Relaxed structures from a DFT study of the reaction O-SiMe(OMe)2* + O3 → O-Si(OMe)2(OOOMe)* (oxidant's insertion; following O-H* + SiMe(OMe)3 → O-SiMe(OMe)2* + MeOH; the grafted Si is bonded to one O of the surface) on α-cristobalite SiO2(101) with 4.9 single silanols per nm²

They can include metastable forms and reference structures, such as a clean host or a free molecule. Learned potentials proposed many of the starting structures, and made any amorphous part.

A slab (C3H24O66Si33), relaxed in r2SCAN+rVV10 with the first 40 atoms held:
126
Lattice="12.8567 0 0 -2.0524 12.6918 0 0 0 25" pbc="T T F"
H 7.08 2.814 6
H 3.353 5.987 6
H -0.375 9.16 6
H 8.755 12.333 6
H 1.73 0.184 6.474
H 10.859 3.357 6.474
H 7.132 6.53 6.474
H 3.405 9.703 6.474
O 5.86 1.102 7.332
O 2.133 4.275 7.332
O 11.262 7.448 7.332
O 7.535 10.621 7.332
Si 6.589 2.542 7.355
Si 2.862 5.715 7.355
Si -0.866 8.888 7.355
Si 8.264 12.061 7.355
Si 2.254 0.295 7.843
O 9.267 0.518 7.774
Si 11.383 3.467 7.843
O 5.539 3.691 7.774
Si 7.656 6.64 7.843
O 1.812 6.864 7.774
Si 3.929 9.813 7.843
O 10.941 10.037 7.774
O 0 2.816 7.898
O 9.129 5.989 7.898
O 5.402 9.162 7.898
O 1.675 12.335 7.898
Si 5.232 0.017 8.345
O 2.383 1.84 8.29
Si 1.505 3.19 8.345
O 11.512 5.013 8.29
Si 10.634 6.363 8.345
O 7.785 8.186 8.29
Si 6.907 9.536 8.345
O 4.058 11.358 8.29
O 7.806 2.577 8.414
O 4.078 5.75 8.414
O 0.351 8.923 8.414
O 9.481 12.096 8.414
Si 10.772 11.237 8.846
Si 9.11 1.721 8.851
O 10.408 2.68 8.862
Si 5.378 4.89 8.852
O 6.679 5.847 8.864
Si 1.651 8.065 8.855
O 2.952 9.022 8.864
O -0.773 12.183 8.868
O 5.245 0.618 9.848
O 1.536 3.842 9.816
O 10.682 7.012 9.818
O 6.917 10.174 9.826
O 5.191 4.296 10.343
O 10.49 10.665 10.328
O 8.957 1.156 10.354
O 1.472 7.501 10.362
O 0.168 2.114 11.234
O 9.22 5.333 11.195
Si 4.626 0.387 11.322
Si 0.896 3.561 11.262
Si 10.008 6.746 11.252
O 5.477 8.533 11.275
Si 6.275 9.944 11.286
O 1.763 11.673 11.324
O -0.16 4.734 11.612
O 8.984 7.941 11.593
O 5.284 11.16 11.649
O 3.623 1.605 11.675
Si 11.041 10.819 11.837
Si 9.451 1.379 11.882
Si 5.69 4.519 11.868
Si 1.94 7.68 11.902
O -0.35 10.149 11.902
O 10.923 0.768 12.137
O 7.166 3.909 12.101
O 5.807 6.09 12.208
O 3.417 7.087 12.151
O 9.571 2.948 12.255
Si 8.706 4.305 12.343
O 2.017 9.237 12.34
Si 1.134 10.59 12.343
O -1.643 12.369 12.261
O 5.788 0.38 12.445
Si 12.483 1.087 12.374
O 2.068 3.623 12.369
O 11.162 6.742 12.386
Si 4.97 7.459 12.382
O 7.46 9.938 12.386
Si -0.38 5.87 12.745
Si 8.758 9.054 12.749
O 8.394 0.629 12.832
Si 3.376 2.764 12.785
O 4.66 3.75 12.849
O 0.895 6.863 12.836
O 10.044 10.035 12.843
Si 5.106 12.279 12.817
O -0.112 1.767 13.834
O 8.909 5.023 13.798
O 1.078 11.226 13.825
O 5.181 8.063 13.874
H 0.815 1.79 14.119
H 6.09 8.248 14.145
O 2.977 2.14 14.223
H 9.806 4.973 14.155
O -0.721 5.161 14.173
H 8.667 7.379 14.226
O 8.421 8.31 14.158
H -0.376 4.271 14.31
O 5.071 11.646 14.293
H 3.533 1.437 14.624
H 4.39 11.015 14.578
H 1.954 8.513 15.084
Si 1.671 11.348 15.324
O 4.365 0.161 15.402
O 2.925 10.314 15.532
H 3.633 8.394 15.626
C 2.695 8.917 15.78
H 5.907 1.399 15.93
C 5.304 0.613 16.384
H -0.131 10.098 16.44
H -0.456 11.828 16.414
C 0.328 11.082 16.553
H 3.911 12.492 16.689
H 2.346 8.773 16.804
H 4.772 1.014 17.249
H 0.7 11.167 17.576

A slab (C3H24O66Si33), relaxed in r2SCAN+rVV10 with the first 40 atoms held:
126
Lattice="12.8567 0 0 -2.0524 12.6918 0 0 0 25" pbc="T T F"
H 7.08 2.814 6
H 3.353 5.987 6
H -0.375 9.16 6
H 8.755 12.333 6
H 1.73 0.184 6.474
H 10.859 3.357 6.474
H 7.132 6.53 6.474
H 3.405 9.703 6.474
O 5.86 1.102 7.332
O 2.133 4.275 7.332
O 11.262 7.448 7.332
O 7.535 10.621 7.332
Si 6.589 2.542 7.355
Si 2.862 5.715 7.355
Si -0.866 8.888 7.355
Si 8.264 12.061 7.355
Si 2.254 0.295 7.843
O 9.267 0.518 7.774
Si 11.383 3.467 7.843
O 5.539 3.691 7.774
Si 7.656 6.64 7.843
O 1.812 6.864 7.774
Si 3.929 9.813 7.843
O 10.941 10.037 7.774
O 0 2.816 7.898
O 9.129 5.989 7.898
O 5.402 9.162 7.898
O 1.675 12.335 7.898
Si 5.232 0.017 8.345
O 2.383 1.84 8.29
Si 1.505 3.19 8.345
O 11.512 5.013 8.29
Si 10.634 6.363 8.345
O 7.785 8.186 8.29
Si 6.907 9.536 8.345
O 4.058 11.358 8.29
O 7.806 2.577 8.414
O 4.078 5.75 8.414
O 0.351 8.923 8.414
O 9.481 12.096 8.414
Si 10.773 11.238 8.847
Si 9.109 1.721 8.852
O 10.408 2.679 8.863
Si 5.378 4.892 8.855
O 6.681 5.847 8.863
Si 1.65 8.065 8.855
O 2.952 9.021 8.864
O -0.773 12.185 8.867
O 5.235 0.619 9.846
O 1.534 3.838 9.818
O 10.672 7.01 9.82
O 6.941 10.177 9.822
O 10.502 10.667 10.332
O 8.947 1.155 10.357
O 5.193 4.328 10.358
O 1.464 7.498 10.359
O 0.153 2.115 11.231
O 9.218 5.327 11.208
O 5.474 8.518 11.227
Si 4.614 0.397 11.321
Si 0.886 3.561 11.262
Si 10.001 6.744 11.255
Si 6.272 9.929 11.262
O 1.757 11.681 11.344
O -0.171 4.736 11.605
O 8.973 7.939 11.595
O 5.27 11.142 11.605
O 3.617 1.619 11.67
Si 11.039 10.823 11.847
Si 9.433 1.369 11.888
Si 5.677 4.539 11.891
Si 1.929 7.682 11.9
O -0.352 10.161 11.939
O 10.909 0.767 12.142
O 7.152 3.93 12.128
O 3.412 7.097 12.139
O 9.538 2.934 12.273
O 5.796 6.108 12.267
O 2.017 9.238 12.33
O -1.658 12.374 12.273
O 5.798 0.408 12.423
Si 12.468 1.093 12.375
O 2.05 3.62 12.377
Si 8.698 4.307 12.362
O 11.157 6.748 12.386
Si 4.958 7.482 12.368
O 7.432 9.928 12.39
Si 1.14 10.594 12.373
Si -0.388 5.87 12.743
Si 8.743 9.053 12.748
O 8.384 0.59 12.833
Si 3.364 2.766 12.792
O 0.891 6.856 12.83
O 10.022 10.042 12.839
Si 5.081 12.257 12.77
O 4.64 3.764 12.856
O -0.13 1.779 13.833
O 8.92 5.023 13.814
O 5.178 8.187 13.827
O 1.127 11.213 13.851
H 0.796 1.796 14.123
O 2.973 2.127 14.224
H 9.823 4.973 14.16
O -0.741 5.155 14.164
H 6.084 8.152 14.167
O 8.392 8.315 14.158
H 5.038 10.574 14.228
O 4.91 11.528 14.21
H -0.38 4.274 14.313
H 8.707 7.41 14.266
H 3.523 1.413 14.623
H 3.214 9.52 15.144
H -1.285 12.027 15.169
O 4.33 0.161 15.421
Si 1.594 11.347 15.402
C 2.686 9.985 15.977
H 1.511 0.558 16.23
C -0.835 12.198 16.151
H 6.171 0.156 16.366
H 5.286 1.697 16.374
O 0.279 11.338 16.36
C 5.188 0.616 16.47
H 2.08 9.216 16.46
H 3.43 10.328 16.697
H -1.576 11.982 16.919
H 4.767 0.386 17.453

A slab (C3H24O66Si33), relaxed in r2SCAN+rVV10 with the first 40 atoms held:
126
Lattice="12.8567 0 0 -2.0524 12.6918 0 0 0 25" pbc="T T F"
H 7.08 2.814 6
H 3.353 5.987 6
H -0.375 9.16 6
H 8.755 12.333 6
H 1.73 0.184 6.474
H 10.859 3.357 6.474
H 7.132 6.53 6.474
H 3.405 9.703 6.474
O 5.86 1.102 7.332
O 2.133 4.275 7.332
O 11.262 7.448 7.332
O 7.535 10.621 7.332
Si 6.589 2.542 7.355
Si 2.862 5.715 7.355
Si -0.866 8.888 7.355
Si 8.264 12.061 7.355
Si 2.254 0.295 7.843
O 9.267 0.518 7.774
Si 11.383 3.467 7.843
O 5.539 3.691 7.774
Si 7.656 6.64 7.843
O 1.812 6.864 7.774
Si 3.929 9.813 7.843
O 10.941 10.037 7.774
O 0 2.816 7.898
O 9.129 5.989 7.898
O 5.402 9.162 7.898
O 1.675 12.335 7.898
Si 5.232 0.017 8.345
O 2.383 1.84 8.29
Si 1.505 3.19 8.345
O 11.512 5.013 8.29
Si 10.634 6.363 8.345
O 7.785 8.186 8.29
Si 6.907 9.536 8.345
O 4.058 11.358 8.29
O 7.806 2.577 8.414
O 4.078 5.75 8.414
O 0.351 8.923 8.414
O 9.481 12.096 8.414
Si 10.773 11.237 8.847
Si 9.109 1.72 8.852
O 10.408 2.679 8.863
Si 5.378 4.892 8.855
O 6.68 5.848 8.863
Si 1.65 8.065 8.855
O 2.953 9.021 8.864
O -0.773 12.185 8.867
O 5.236 0.622 9.845
O 1.533 3.838 9.818
O 10.67 7.01 9.82
O 6.938 10.177 9.822
O 10.502 10.664 10.331
O 8.947 1.149 10.354
O 5.196 4.326 10.358
O 1.465 7.499 10.359
O 0.148 2.119 11.233
O 9.215 5.33 11.211
O 5.478 8.517 11.232
Si 4.614 0.397 11.319
Si 0.885 3.562 11.264
Si 9.999 6.746 11.256
Si 6.273 9.93 11.264
O 1.76 11.679 11.336
O -0.169 4.739 11.607
O 8.973 7.943 11.597
O 5.269 11.142 11.61
O 3.614 1.616 11.668
Si 11.042 10.822 11.844
Si 9.435 1.366 11.885
Si 5.679 4.536 11.892
Si 1.931 7.683 11.899
O -0.349 10.161 11.935
O 10.909 0.762 12.141
O 7.154 3.928 12.131
O 3.414 7.096 12.136
O 9.543 2.933 12.262
O 5.796 6.104 12.267
O 2.021 9.239 12.327
O -1.653 12.375 12.265
O 5.797 0.411 12.422
Si 12.468 1.091 12.374
O 2.05 3.617 12.379
Si 8.701 4.304 12.362
O 11.158 6.752 12.386
Si 4.96 7.479 12.37
O 7.435 9.933 12.391
Si 1.144 10.595 12.368
Si -0.387 5.875 12.743
Si 8.745 9.058 12.749
O 8.384 0.592 12.831
Si 3.364 2.762 12.792
O 0.893 6.86 12.83
O 10.026 10.044 12.838
Si 5.08 12.26 12.772
O 4.64 3.759 12.854
O -0.129 1.771 13.834
O 8.929 5.009 13.818
O 5.179 8.179 13.831
O 1.131 11.221 13.844
H 0.798 1.79 14.121
O 2.975 2.123 14.224
H 9.834 4.963 14.156
O -0.746 5.165 14.166
H 6.083 8.139 14.174
O 8.393 8.327 14.161
H 5.063 10.59 14.245
O 4.903 11.54 14.215
H -0.362 4.298 14.334
H 8.731 7.433 14.289
H 3.524 1.41 14.626
H -1.286 12.024 15.131
H 3.248 9.554 15.163
O 4.32 0.156 15.436
Si 1.58 11.343 15.4
C 2.66 9.973 15.979
C -0.859 12.185 16.125
H 1.477 0.546 16.224
O 0.257 11.331 16.346
H 6.13 0.148 16.44
H 5.236 1.685 16.439
H 2.037 9.176 16.388
C 5.141 0.602 16.517
H 3.349 10.294 16.762
H -1.616 11.954 16.873
H 4.69 0.356 17.482

A slab (C3H24O66Si33), relaxed in r2SCAN+rVV10 with the first 40 atoms held:
126
Lattice="12.8567 0 0 -2.0524 12.6918 0 0 0 25" pbc="T T F"
H 7.08 2.814 6
H 3.353 5.987 6
H -0.375 9.16 6
H 8.755 12.333 6
H 1.73 0.184 6.474
H 10.859 3.357 6.474
H 7.132 6.53 6.474
H 3.405 9.703 6.474
O 5.86 1.102 7.332
O 2.133 4.275 7.332
O 11.262 7.448 7.332
O 7.535 10.621 7.332
Si 6.589 2.542 7.355
Si 2.862 5.715 7.355
Si -0.866 8.888 7.355
Si 8.264 12.061 7.355
Si 2.254 0.294 7.843
O 9.266 0.518 7.774
Si 11.383 3.467 7.843
O 5.539 3.691 7.774
Si 7.656 6.64 7.843
O 1.812 6.864 7.774
Si 3.929 9.813 7.843
O 10.942 10.037 7.774
O 0 2.816 7.898
O 9.129 5.989 7.898
O 5.402 9.162 7.898
O 1.675 12.335 7.898
Si 5.232 0.017 8.345
O 2.383 1.84 8.29
Si 1.505 3.19 8.345
O 11.512 5.013 8.29
Si 10.634 6.363 8.345
O 7.785 8.186 8.29
Si 6.907 9.536 8.345
O 4.058 11.358 8.29
O 7.806 2.577 8.414
O 4.078 5.75 8.414
O 0.351 8.923 8.414
O 9.48 12.096 8.414
Si 10.772 11.237 8.846
Si 9.11 1.721 8.851
O 10.408 2.68 8.862
Si 5.377 4.89 8.853
O 6.679 5.847 8.864
Si 1.651 8.065 8.854
O 2.952 9.021 8.865
O -0.773 12.184 8.867
O 5.247 0.621 9.847
O 1.535 3.843 9.815
O 10.681 7.013 9.818
O 6.915 10.175 9.827
O 5.191 4.296 10.344
O 10.496 10.662 10.329
O 8.959 1.152 10.353
O 1.469 7.499 10.36
O 0.17 2.115 11.236
O 9.224 5.333 11.198
Si 4.627 0.384 11.32
Si 0.898 3.562 11.263
Si 10.01 6.746 11.253
O 5.485 8.527 11.276
Si 6.278 9.942 11.289
O 1.766 11.667 11.31
O -0.157 4.734 11.616
O 8.986 7.94 11.598
O 3.62 1.597 11.678
O 5.284 11.153 11.659
Si 11.047 10.818 11.837
Si 9.455 1.376 11.88
Si 5.692 4.514 11.869
Si 1.944 7.676 11.898
O -0.344 10.148 11.907
O 10.927 0.764 12.136
O 7.169 3.905 12.097
O 3.421 7.08 12.14
O 5.809 6.084 12.214
O 9.575 2.945 12.25
Si 8.709 4.301 12.343
O 2.025 9.233 12.334
Si 1.144 10.586 12.336
O -1.636 12.369 12.257
O 5.786 0.374 12.445
Si 12.486 1.085 12.374
O 2.073 3.625 12.366
O 11.167 6.744 12.386
Si 4.972 7.454 12.381
O 7.465 9.939 12.386
Si -0.377 5.872 12.747
O 8.396 0.627 12.829
Si 3.377 2.759 12.785
O 4.664 3.741 12.849
O 0.901 6.862 12.836
Si 8.763 9.056 12.752
O 10.049 10.036 12.843
Si 5.106 12.279 12.821
O -0.108 1.759 13.836
O 8.911 5.014 13.8
O 1.109 11.229 13.815
O 5.171 8.06 13.874
H 0.82 1.789 14.118
H 6.078 8.258 14.144
O 2.968 2.143 14.224
H 9.809 4.962 14.157
O -0.722 5.169 14.177
H 8.677 7.39 14.24
O 8.426 8.319 14.164
H -0.357 4.291 14.331
O 5.071 11.659 14.303
H 3.504 1.429 14.635
H 4.377 11.049 14.607
H 2.282 8.432 15.066
Si 1.658 11.323 15.332
O 4.272 0.166 15.471
O 2.959 10.351 15.549
H 3.833 8.535 15.907
C 2.833 8.954 15.853
H 6.161 0.229 16.322
H -0.087 9.938 16.364
H -0.527 11.642 16.363
C 5.156 0.602 16.512
H 5.161 1.691 16.502
C 0.301 10.947 16.516
H 2.32 8.822 16.808
H 4.807 0.258 17.489
H 0.628 11.03 17.555

A slab (C3H24O69Si33), relaxed in r2SCAN+rVV10 with the first 40 atoms held:
129
Lattice="12.8567 0 0 -2.0524 12.6918 0 0 0 25" pbc="T T F"
H 7.08 2.814 6
H 3.353 5.987 6
H -0.375 9.16 6
H 8.755 12.333 6
H 1.73 0.184 6.474
H 10.859 3.357 6.474
H 7.132 6.53 6.474
H 3.405 9.703 6.474
O 5.86 1.102 7.332
O 2.133 4.275 7.332
O 11.262 7.448 7.332
O 7.535 10.621 7.332
Si 6.589 2.542 7.355
Si 2.862 5.715 7.355
Si -0.866 8.888 7.355
Si 8.264 12.061 7.355
Si 2.254 0.294 7.843
O 9.266 0.518 7.774
Si 11.383 3.467 7.843
O 5.539 3.691 7.774
Si 7.656 6.64 7.843
O 1.812 6.864 7.774
Si 3.929 9.813 7.843
O 10.942 10.037 7.774
O 0 2.816 7.898
O 9.129 5.989 7.898
O 5.402 9.162 7.898
O 1.675 12.335 7.898
Si 5.232 0.017 8.345
O 2.383 1.84 8.29
Si 1.505 3.19 8.345
O 11.512 5.013 8.29
Si 10.634 6.363 8.345
O 7.785 8.186 8.29
Si 6.907 9.536 8.345
O 4.058 11.358 8.29
O 7.806 2.577 8.414
O 4.078 5.75 8.414
O 0.351 8.923 8.414
O 9.48 12.096 8.414
Si 10.772 11.236 8.845
Si 9.109 1.72 8.85
O 10.408 2.678 8.863
Si 5.379 4.891 8.851
O 6.679 5.849 8.864
Si 1.651 8.066 8.853
O 2.953 9.022 8.865
O -0.774 12.185 8.867
O 5.257 0.625 9.845
O 1.514 3.833 9.825
O 10.681 7.02 9.814
O 6.919 10.18 9.825
O 8.943 1.146 10.348
O 5.202 4.296 10.343
O 10.499 10.644 10.32
O 1.479 7.501 10.361
O 9.249 5.326 11.199
Si 10.016 6.75 11.25
Si 4.633 0.389 11.314
O 0.167 2.131 11.294
Si 0.899 3.574 11.291
O 5.497 8.531 11.275
Si 6.286 9.947 11.288
O 1.76 11.681 11.3
O 8.978 7.934 11.595
O 3.632 1.61 11.664
O -0.137 4.757 11.666
O 5.287 11.153 11.659
Si 11.056 10.804 11.826
Si 9.456 1.361 11.87
Si 5.716 4.518 11.864
Si 1.965 7.693 11.894
O -0.333 10.136 11.898
O 10.921 0.725 12.097
O 7.192 3.908 12.095
O 3.437 7.087 12.141
O 9.592 2.929 12.237
O 5.829 6.089 12.207
O -1.626 12.357 12.226
Si 8.737 4.29 12.341
O 2.053 9.254 12.318
Si 1.151 10.593 12.325
O 5.785 0.371 12.445
Si 12.471 1.057 12.383
O 2.096 3.637 12.376
O 11.176 6.771 12.376
Si 4.99 7.456 12.379
O 7.475 9.945 12.385
Si 8.768 9.053 12.747
O 8.395 0.627 12.83
Si 3.401 2.767 12.774
O 4.687 3.749 12.847
Si -0.367 5.92 12.772
O 0.923 6.897 12.846
O 10.062 10.023 12.837
Si 5.107 12.278 12.821
O 8.948 4.994 13.801
O 1.108 11.238 13.805
O -0.189 1.652 13.881
O 5.195 8.056 13.875
H 6.103 8.246 14.145
H 0.721 1.729 14.199
O 3.021 2.144 14.218
H 9.846 4.939 14.156
O -0.741 5.303 14.227
H 8.699 7.399 14.248
O 8.425 8.32 14.161
O 5.069 11.654 14.302
H 3.56 1.426 14.62
H -0.151 4.663 14.646
H 4.382 11.034 14.594
H 2.038 8.501 15.086
Si 1.659 11.348 15.32
O 4.322 0.173 15.436
O 2.93 10.339 15.548
H 3.7 8.447 15.686
O 1.017 3.511 15.78
C 2.739 8.939 15.803
O 2.088 4.097 16.147
H -0.519 11.751 16.341
H 6.144 0.112 16.424
H 5.329 1.691 16.361
H -0.122 10.037 16.387
C 5.182 0.619 16.491
C 0.292 11.039 16.512
O 2.929 3.403 16.766
H 2.361 8.793 16.817
H 4.725 0.439 17.467
H 0.622 11.142 17.547

A slab (C3H24O69Si33), relaxed in r2SCAN+rVV10 with the first 40 atoms held:
129
Lattice="12.8567 0 0 -2.0524 12.6918 0 0 0 25" pbc="T T F"
H 7.08 2.814 6
H 3.353 5.987 6
H -0.375 9.16 6
H 8.755 12.333 6
H 1.73 0.184 6.474
H 10.859 3.357 6.474
H 7.132 6.53 6.474
H 3.405 9.703 6.474
O 5.86 1.102 7.332
O 2.133 4.275 7.332
O 11.262 7.448 7.332
O 7.535 10.621 7.332
Si 6.589 2.542 7.355
Si 2.862 5.715 7.355
Si -0.866 8.888 7.355
Si 8.264 12.061 7.355
Si 2.254 0.294 7.843
O 9.266 0.518 7.774
Si 11.383 3.467 7.843
O 5.539 3.691 7.774
Si 7.656 6.64 7.843
O 1.812 6.864 7.774
Si 3.929 9.813 7.843
O 10.942 10.037 7.774
O 0 2.816 7.898
O 9.129 5.989 7.898
O 5.402 9.162 7.898
O 1.675 12.335 7.898
Si 5.232 0.017 8.345
O 2.383 1.84 8.29
Si 1.505 3.19 8.345
O 11.512 5.013 8.29
Si 10.634 6.363 8.345
O 7.785 8.186 8.29
Si 6.907 9.536 8.345
O 4.058 11.358 8.29
O 7.806 2.577 8.414
O 4.078 5.75 8.414
O 0.351 8.923 8.414
O 9.48 12.096 8.414
Si 9.104 1.721 8.845
Si 5.379 4.891 8.848
O 10.41 2.672 8.864
O 6.679 5.849 8.863
Si 1.651 8.064 8.856
O 2.952 9.021 8.865
Si 10.773 11.24 8.851
O -0.771 12.184 8.867
O 1.56 3.815 9.829
O 10.691 7.011 9.819
O 6.922 10.179 9.826
O 5.251 0.61 9.852
O 8.881 1.154 10.335
O 5.204 4.289 10.334
O 1.468 7.493 10.36
O 10.509 10.698 10.35
O 0.185 2.085 11.24
O 9.272 5.292 11.19
O 5.491 8.509 11.244
Si 4.645 0.365 11.328
Si 0.935 3.521 11.282
Si 10.039 6.716 11.258
Si 6.285 9.922 11.284
O 1.789 11.646 11.325
O -0.123 4.697 11.618
O 9.002 7.895 11.617
O 3.64 1.574 11.697
O 5.288 11.123 11.676
Si 9.438 1.34 11.84
Si 5.721 4.508 11.852
Si 1.953 7.654 11.898
O -0.341 10.168 11.935
Si 11.045 10.825 11.869
O 10.908 0.688 11.956
O 7.198 3.893 12.076
O 3.436 7.065 12.123
O 9.595 2.899 12.244
O 5.841 6.08 12.194
Si 12.424 1.07 12.344
Si 8.741 4.265 12.331
O 2.021 9.208 12.345
O 2.095 3.57 12.403
O 11.201 6.712 12.385
Si 4.988 7.44 12.357
O 7.472 9.899 12.382
Si 1.16 10.573 12.355
O -1.668 12.364 12.363
O 5.806 0.359 12.453
Si -0.348 5.831 12.75
O 8.419 0.591 12.831
Si 3.426 2.737 12.81
O 4.692 3.748 12.83
O 0.926 6.827 12.842
Si 8.77 9.021 12.757
Si 5.119 12.255 12.833
O 10.051 10.007 12.85
O 12.503 1.843 13.776
O 8.943 4.976 13.79
O 5.193 8.056 13.845
O 1.153 11.211 13.837
H 9.843 4.935 14.142
H 6.103 8.237 14.117
H -0.422 4.172 14.224
O -0.684 5.1 14.17
H 8.672 7.361 14.246
O 8.432 8.292 14.174
O 3.15 2.139 14.28
O 5.079 11.649 14.32
H 0.135 1.442 14.506
H 3.646 1.373 14.63
H 4.399 11.02 14.614
H 2.52 8.298 15.085
Si 1.661 11.187 15.372
O 3.015 10.276 15.537
O 4.178 0.045 15.652
C 2.988 8.883 15.88
H 4.014 8.55 15.992
O 1.036 0.981 16.142
H 0.09 9.54 16.278
H -0.586 11.167 16.334
H 6.099 0.039 16.44
O 1.616 2.041 16.54
C 0.324 10.587 16.485
C 5.106 0.421 16.678
H 5.132 1.509 16.71
H 2.444 8.735 16.815
O 2.435 1.92 17.477
H 0.604 10.669 17.538
H 4.782 0.045 17.651

A slab (C3H24O69Si33), relaxed in r2SCAN+rVV10 with the first 40 atoms held:
129
Lattice="12.8567 0 0 -2.0524 12.6918 0 0 0 25" pbc="T T F"
H 7.08 2.814 6
H 3.353 5.987 6
H -0.375 9.16 6
H 8.755 12.333 6
H 1.73 0.184 6.474
H 10.859 3.357 6.474
H 7.132 6.53 6.474
H 3.405 9.703 6.474
O 5.86 1.102 7.332
O 2.133 4.275 7.332
O 11.262 7.448 7.332
O 7.535 10.621 7.332
Si 6.589 2.542 7.355
Si 2.862 5.715 7.355
Si -0.866 8.888 7.355
Si 8.264 12.061 7.355
Si 2.254 0.294 7.843
O 9.266 0.518 7.774
Si 11.383 3.467 7.843
O 5.539 3.691 7.774
Si 7.656 6.64 7.843
O 1.812 6.864 7.774
Si 3.929 9.813 7.843
O 10.942 10.037 7.774
O 0 2.816 7.898
O 9.129 5.989 7.898
O 5.402 9.162 7.898
O 1.675 12.335 7.898
Si 5.232 0.017 8.345
O 2.383 1.84 8.29
Si 1.505 3.19 8.345
O 11.512 5.013 8.29
Si 10.634 6.363 8.345
O 7.785 8.186 8.29
Si 6.907 9.536 8.345
O 4.058 11.358 8.29
O 7.806 2.577 8.414
O 4.078 5.75 8.414
O 0.351 8.923 8.414
O 9.48 12.096 8.414
Si 9.104 1.72 8.847
Si 5.38 4.892 8.847
O 10.409 2.673 8.864
O 6.679 5.851 8.862
Si 1.651 8.065 8.852
O 2.951 9.022 8.864
Si 10.776 11.237 8.85
O -0.775 12.189 8.866
O 5.248 0.625 9.844
O 1.54 3.817 9.832
O 10.68 7.014 9.819
O 6.912 10.182 9.825
O 8.889 1.153 10.339
O 5.211 4.294 10.335
O 1.471 7.48 10.348
O 10.547 10.659 10.342
O 9.24 5.341 11.219
Si 4.614 0.413 11.312
O 0.093 2.161 11.264
Si 0.891 3.569 11.283
Si 10.018 6.759 11.26
O 5.462 8.555 11.275
Si 6.263 9.962 11.285
O 1.735 11.708 11.32
O 3.625 1.647 11.645
O -0.136 4.772 11.612
O 8.997 7.959 11.601
O 5.272 11.179 11.649
Si 9.416 1.359 11.854
Si 5.716 4.541 11.854
Si 1.96 7.683 11.879
Si 11.058 10.844 11.865
O 10.877 0.696 12.017
O -0.334 10.192 12.03
O 7.183 3.917 12.108
O 3.43 7.07 12.124
O 9.582 2.926 12.226
O 5.842 6.115 12.174
Si 12.406 1.087 12.348
O 2.049 9.248 12.264
O -1.656 12.407 12.254
O 5.768 0.409 12.443
O 2.047 3.595 12.412
Si 8.731 4.291 12.35
O 11.178 6.771 12.391
Si 4.975 7.463 12.372
O 7.449 9.949 12.385
Si 1.188 10.608 12.368
Si -0.361 5.903 12.746
Si 8.753 9.076 12.748
O 8.373 0.635 12.841
Si 3.401 2.788 12.776
O 4.662 3.8 12.825
O 0.916 6.89 12.831
Si 5.077 12.293 12.821
O 10.026 10.075 12.85
O -0.284 1.761 13.821
O 8.95 4.976 13.816
O 5.171 8.042 13.875
O 1.317 11.231 13.854
O 3.142 2.144 14.243
H 9.852 4.929 14.16
O -0.702 5.203 14.179
H 6.078 8.229 14.151
O 8.418 8.346 14.166
H 8.715 7.435 14.272
O 4.994 11.662 14.295
H -0.283 4.355 14.361
H 0.189 1.225 14.467
H 4.32 10.994 14.525
H 3.847 1.609 14.615
H -0.425 8.768 14.551
O -1.465 11.818 15.035
H 1.042 8.054 15.269
O 3.038 10.041 15.339
Si 1.609 10.855 15.409
C 0.138 8.631 15.479
O 10.389 10.114 15.904
O 10.526 11.359 15.855
H 4.147 8.503 16.098
O 0.46 9.898 16.06
H 4.683 0.243 16.176
H -0.484 8.085 16.187
H 2.912 0.328 16.324
C 1.73 12.374 16.441
C 3.593 9.363 16.469
H 4.271 10.029 17.007
H 2.805 9.025 17.147
H 1.814 12.112 17.497
